DFT results

Within r²SCAN+D4, Al8C3N4 in R-3m is found to have a density of electronic states g(E) within roughly 0.4 eV on either side of the Fermi level of 0.084 states/eV per atom.

Indium on the zinc site (In_Zn) (next to 4 S) in Zn3S2Se in I-4m2 (1/15 substitution) was studied in r²SCAN, where its net spin magnetization integrated over the cell equals 0.926 μ_B and its maximum spin magnetic moment on a single atom equals 0.233 μ_B.

Within DFT-LDA, the (010) surface of FeCoNi3 in Cmcm (17.3 Å film) is found to have a work function of 4.8 eV.

Within rVV10, the neutral tellurium vacancy (V_Te) (site 3 of 4) in TaWSe2Te2 in P3m1 (vs. pure elements, 36 atoms/cell) is found to have a defect formation energy of 2.4 eV.

Within GGA-PBEsol, NbNiGe(100) in Pnma (9.4 Å thick film) is found to have a density of electronic states g(E) within roughly 0.2 eV on either side of the Fermi level of 0.925 states/eV per atom.

Cu2SiS3(100) in Cmc21 (16.2 Å thick film) was studied in mBEEF (remark: doubtful: it includes the strain energy of another functional's geometry), where its surface energy σ equals 0.1 J/m².

Within HSE12s, YMn2PN(100) in Cmcm (5.4 Å thick film) (remark: doubtful: this k-mesh is coarse for a metal) is found to have a work function of 3.5 eV.

ScNb2O6 in P21/c was studied in HSE, where its density of electronic states g(E) within roughly 0.4 eV on either side of the Fermi level equals 0.266 states/eV per atom.

Mg substituting for In (3-fold site) in Ba2AgIn2 in C2/m (1 in 12) was studied in HISS, where its density of electronic states g(E) within roughly 0.4 eV on either side of the Fermi level equals 0.454 states/eV per atom.

ordered Cs0.2Rb0.8I(11-20) in R-3m (10.4 Å thick film) was studied in GGA-PBEsol, where its calculated bandgap energy equals 3.5 eV.

Within PBEsol+DMFT, CaNi4Sb2(100) in P42/mnm (3.8 Å thick film) is found to have a maximum long-time d-shell magnetic moment in the paramagnetic phase of 0.377 μ_B, a max. instantaneous d moment of 0.995 μ_B and a quasiparticle mass enhancement factor m*/mb of 2.037.

PtSn2Nb2S10 in Cm was studied in PET-MAD-S 1.6+D3(BJ) (machine-learned potential), where its K0 equals 33 GPa.